We ran GGA-PBEsol on tetragonal Li2O5Si2 in I41/a and found that its calculated bandgap energy is 4.35 eV.

We ran HSE03 on a 2D sheet of PdS5Ta2 (remark: doubtful: the step to a band edge, which was taken from another method's bands, may not hold here) and found that its calculated bandgap energy is 0.00 eV.

When tetragonal AsLiO2 in P4mm (cell parameters taken from LiSbO2) is calculated with PBE+D3(BJ), the calculated bandgap energy is 1.14 eV.

When orthorhombic Mo3N4Nb in Cmmm is calculated with optB88-vdW, the calculated bandgap energy is 0.00 eV.

We ran GGA-PBE on tetragonal O6PbSrTi2 in I-42m ((001)-plane biaxial strain: +1%, cell clamped out of plane) and found that its calculated bandgap energy is 1.92 eV. Experiment gives Pb0.5Sr0.5TiO3 (alloy) an optical gap of 3.55 eV (film).

When TaNbSb2O10 in Pm is calculated with PBE0@PBE, the calculated bandgap energy is 3.82 eV.

When monoclinic MoS6SnTi in Cm is calculated with LAK, the calculated bandgap energy is 0.00 eV.

When ScGaO3 in R3c is calculated with HSE, the calculated bandgap energy is 5.25 eV.